First-principles data

In2Ga3As5 (space group Cm), (010) surface, 6.2 Å film / DFT-PBEsol / ionization energy 4.97 eV
(001) rocksalt MgTe surface, slab thickness = 14.9 Å / DFT-r2SCAN / ionization energy 5.18 eV
Fe<sub>2</sub>Ni (space group No. 67) / DFT-PBEsol / cell volume per atom 10.8 Å³/atom
(10-10) NiAs-type CrSb surface (space group No. 194), slab thickness = 3.5 Å / DFT (LDA) / work function Φ 4.88 eV
Y2ScInF12 (space group I-42m) / DFT (LDA) (remark: doubtful) / hole effective mass (harmonic mean over directions) 3.618 m0
Fe<sub>5</sub>Rh<sub>4</sub>Co (space group No. 83), platinum-on-iron substitution (PtFe) (8-fold site), 6.67% Pt doping / DFT-PBE (remark: doubtful: the average over energy may be far from the value at the Fermi level itself, and can even change the other way) / DOS near E<sub>F</sub> (about ±0.4 eV) 0.941 states/eV per atom / spin polarisation near the Fermi level -47.17 %
BP (space group No. 194), two-dimensional (2D) nanosheet, 3 monolayers / DFT (LDA) / cleaving energy 0.19 J/m²
YScAl2N4 (space group I-4m2) / DFT-r2SCAN (remark: doubtful: it includes the strain energy of another functional's geometry) / mixing energy relative to YSc<sub>3</sub>N<sub>4</sub> and YAl<sub>3</sub>N<sub>4</sub> in the I4/mmm structure 11.18 meV per atom
Mg<sub>2</sub>Ni<sub>3</sub>P (space group No. 166), neutral phosphorus-on-magnesium antisite defect (PMg), calculated in a cell of 24 atoms / DFT-PBEsol / DOS near E<sub>F</sub> (about ±0.4 eV) 0.515 states/eV per atom
3R-MoSe<sub>2</sub> (space group No. 160) / DFT-r2SCAN / electron effective mass m* 0.57 m0 [experiment: MoSe2 (P63/mmc): electron mass = 0.8 m_e (monolayer)]
chalcopyrite AgGaS<sub>2</sub> / PBE0@PBE / calculated band gap 2.62 eV [experiment: band gap = 2.73 eV]
Mo<sub>2</sub>Re<sub>2</sub>SeS<sub>7</sub>, two-dimensional (2D) nanosheet / DFT-PBEsol / DOS near E<sub>F</sub> (about ±0.4 eV) 0.328 states/eV per atom / alloy formation energy referenced to the corresponding MoReS<sub>4</sub> and MoReSe<sub>4</sub> sheets -5.591 meV per atom